When In₂Al₂ZnCdO₈ [Cm, no. 8] is calculated with r2SCAN+rVV10, the mixing energy relative to CdZnIn₄O₈ and CdZnAl₄O₈ in the R3m structure is 71.65 meV per atom.

We ran PBEsol on SnInSb₂ [Cmmm, no. 65] (on the lattice of AuSnSb2) and found that its average nearest-neighbor distance is 2.921 Å and its avg. NN distance at the In site (6 neighbors) is 2.924 Å.

We ran r2SCAN on CuFr₄Br₃ [Cmmm, no. 65] (remark: doubtful) and found that its directionally averaged hole effective mass (harmonic mean) is 1.898 m_e.

When Ni₂LaMgP₂ [P3̄m1, no. 164] (-1.5% biaxial strain in the (11-20) plane, other dimensions held) is calculated with PBEsol, the density of states within about 0.2 eV of the Fermi energy is 0.457 states/eV per atom, the strain energy Es is 6.383 meV per atom and the mean in-plane normal stress in the tension-positive convention is -4.618 GPa.

We ran SCAN+rVV10 on CuAu-ordered AlGaAs₂ [P4̄m2, no. 115] (at 4 GPa) and found that its cell volume per atom is 22 Å^3/atom.

When Zn₅S₃Se₂ [Cm, no. 8] is calculated with HSE06, the average bond length from Zn to its 4 closest atoms is 2.397 Å.

We ran r2SCAN+D3(BJ) on Br₂ICl [C2/m, no. 12] (+3% biaxial strain in the (001) plane) (remark: doubtful: it relaxed to a cell whose proportions differ from the given one's by over 8%) and found that its lowest ω_opt(Γ) (< 0 if imaginary) is 16.77 cm-1.

We ran HSE06+D3 on Sb₂S₂Se [R3̄m, no. 166] (-2.25% biaxial strain in the (0001) plane, other dimensions held) and found that its average nearest-neighbor distance is 2.689 Å, its smallest first-neighbour distance of selenium is 2.932 Å and its maximum first-shell bond length around selenium is 2.932 Å.

We ran HSE12 on Re3Sn [Pm-3n] and found that its calculated Eg is 0.0 eV.

When Al₂Cu₃Co [Cmmm, no. 65] is calculated with PBEsol, the cell volume per atom is 12 Å^3/atom.

We ran HSE06 on Ga₂Al₂SbAs₃ [Pmm2, no. 25] and found that its ρ is 4.590 g/cm³, its average nearest-neighbor distance is 2.495 Å, its cell length a is 4.104 Å, its unit cell dimension b is 4.104 Å, its cell parameter along the c axis is 11.60 Å and its avg. NN distance at the Sb site (4 neighbors) is 2.611 Å.

We ran HSE06 on Mg₂CaS₃ [Immm, no. 71] and found that its formation energy is -1.8 eV atom⁻¹.

We ran r2SCAN on Ga₄InMgS₈ [F4̄3m, no. 216] (-2% uniaxial strain along [111]) and found that its lowest ω_opt(Γ) (< 0 if imaginary) is 68.68 cm-1.

We ran PBEsol on LaSrSi₄ [I4̄m2, no. 119] and found that its room-temperature resistivity is 30 μΩ-cm.

When BiMgCaSrSb [Cmc2₁, no. 36] is calculated with HSE06, the calculated direct band gap is 1.180 eV.

We ran PBEsol on NiFe₂Mn₂ [I4mm, no. 107] (-0.5% uniaxial strain along [001]) (remark: doubtful) and found that its density of states within about 0.2 eV of the Fermi energy is 1.048 states/eV per atom, its spin polarisation of the electronic states near the Fermi level is 24.70 %, its largest atomic spin magnetic moment is 2.302 μ_B, its strain energy Es is 0.179 meV per atom and its uniaxial stress σ (positive in tension) is -1.128 GPa.